Calculated properties

With r2SCAN, we obtain for O_i near the a-Al2O3/a-In3GaZn2O8 interface (1.5 Å into the amorphous Al2O3 from interface 2, bonded to 2 O at charge +2, bonded to 2 Al + 1 Ga at charge -2) (remark: one site in one model; the glass itself may hold the carrier; the defect moves or rebonds away from this site; its depth differs with its charge; the same calculation in HSE06 missed its lab check) an E_t − E_v (0/-2), a-In3GaZn2O8 of 0.44 eV.
With DD-RSH-CAM, we obtain for Pb on Zn's site in MgZnSe2 (space group P-4m2) (an ordered alloy) (remark: a further charge may be stable) a most positive stable charge state of 2 e and a minimum stable charge state of 0.00 e.
With PBE0-D3(BJ)//ωB97X-D3(BJ), we obtain for the gas-phase dissociative electron attachment e⁻ + Y(OH)(OEt)2 → Y(OH)(OEt) + OEt⁻ (remark: not checked against measurements) a thermochemical threshold at 0 K of 3.01 eV.
With LC-ωPBE-D3(BJ)/SMD//B3LYP-D4, we obtain for the aqueous cleavage of the Si-H bond of Si(OSiH3)2(SiH3)-H (a cluster model of silicon's native oxide) by water (helped by NH3) (3 further explicit waters, etchant at 1 mol/L, associative path) (remark: this method missed its lab check) a relative Gibbs energy of the pre-reactive complex (25 °C, separated reactants as zero) of 35.9 kJ/mol, a G_rel of the Si–O bond-forming, H-transfer transition state TS1 (25 °C, zero at separated reactants) of 44.2 kJ/mol, a ΔG(INT) vs. separated reactants (adduct, 25 °C) of 29.1 kJ/mol, a Gibbs energy change from the separated reactants to transition state 2 (Si–H bond scission accompanied by hydrogen transfer) at 25 °C of 63.1 kJ/mol and a free energy of the product complex with respect to the isolated reactants at 25 °C of -78.2 kJ/mol.
With PBEsol ΔSCF on r2SCAN+rVV10 geometries, we obtain for a Cl atom (bonded to Si of the surface) of reacted Cl2 (split into Cl (on Ge) and Cl (on Si)) on dimer-reconstructed Si0.5Ge0.5(100) bearing OH on Si and H on Ge in all dimers, in an alternating left-right pattern along the row (coverage 0.82 per nm²) (remark: not checked against measurements; one random arrangement of the alloy; other products may be lower) a Cl 2p3/2 core-electron binding energy shift (ΔCEBE) relative to Cl bound to Cl in an isolated Cl2 molecule of -4.29 eV.
Calculations on aluminum-doped wurtzite Zn0.67Mg0.33O (8.33% of the cation sites) with 4.17% compensating cation vacancies (stress-free, one quasi-random Zn26Mg16Al4O48 cell, uniform polarization reversal through the layered hexagonal structure) with PBEsol yield a P_s = ΔP/2 along the c axis of 75.3 μC/cm².
Calculations on CH3OH coadsorbed with acac on Ir(111) (acac preadsorbed at 3.1 nm⁻²) (1.61 nm² cell, acac: acetylacetonate) with optB88-vdW//rev-vdW-DF2 (remark: the same calculation in rev-vdW-DF2 missed its lab check on clean surfaces; the layer has a lower arrangement that the search missed; the search may have missed a lower arrangement of the layer) yield an adsorption energy E_ads (negative = bound) of -0.51 eV.
Calculations on Y_{Al}-Zr_{Al} in sapphire (Al2O3) (charge -1, spin 1, about C1 symmetry, nucleus: Y with 6 O at 2.10 to 2.30 Å, part of the defect, 2.7 Å from the atom with the most spin) with PBEsol on HSE06 geometries yield a net spin within the atom's Voronoi cell of 0.343 electrons.
Calculations on Al(CH3)3 adsorbed on the PF3-precovered (2.1 nm⁻²), Al/Ni-terminated NiAl(110) surface (0.94 nm² cell) with RPBE//rev-vdW-DF2 (remark: the same calculation in rev-vdW-DF2 missed its lab check on clean surfaces) yield an adsorption energy E_ads (negative = bound) of 0.38 eV and a change in adsorbate binding energy from the clean surface (positive = weakened, negative = strengthened) of 0.33 eV.
Calculations on a vanadium-on-zirconium substitution in monoclinic O2Zr (space group No. 14) (charge -1, spin 1, about C1 symmetry, nucleus: Zr with 7 O at 2.08 to 2.27 Å, 3.42 Å from the atom with the most spin) with HSE06 (remark: not checked against measurements) yield a ⁹¹Zr nuclear quadrupole coupling constant (NQCC) of -17.8 MHz and an EFG asymmetry parameter η of 0.19.
Calculations on Y_{Al}-N_{i} in w-AlN (charge 0, Cs symmetry, local vibrational mode: the only one, mainly a stretch of N-N) with r2SCAN yield a modal KE fraction (N neighbor, 1.35 Å from defect N) of 0.49, a proportion of the vibrational mode's kinetic energy localised on the nitrogen of the defect of 0.48 and an inclination to the c axis of the motion of the nitrogen atom in the defect of 87 deg.
With ωB97M-V/SMD//B3LYP-D4 with no outer waters, we obtain for the aqueous conversion of [Hf(C6H5O3)(OH)(H2O)4]²⁺ (pentagonal bipyramidal, singlet, ligand bound by 1 carbonyl O and 1 phenolic O) to [Hf(C6H5O3)(OH)(H2O)5]²⁺ (dodecahedral, singlet, ligand bound by 1 carbonyl O and 1 phenolic O) (balanced by liquid water; ligand, in any protonation state: maltolate) (remark: not checked against measurements) a ΔG° at 25 °C of 16.3 kJ/mol.